## MoZrSe$_{4}$ (P$\bar{6}$m2, hexagonal)
rVV10 results
bulk elastic modulus: 42 GPa

## CrB$_{3}$ (R$\bar{3}$m, rhombohedral)
HSE results
volume: 7.7 A^3/atom

## indium(III) arsenate (InAsO$_{4}$) (Cmcm, orthorhombic)
r²SCAN results
lattice thermal conductivity at room temperature, averaged over x, y and z: 10.24 W/(m K)
mean κ$_{lat}$ of the monoisotopic crystal at room temperature: 10.25 W/(m K)

## TlLiGeF$_{6}$ (P312, trigonal)
HSE results
min. optical phonon freq. at Γ (imag. as negative): 45.90 cm-1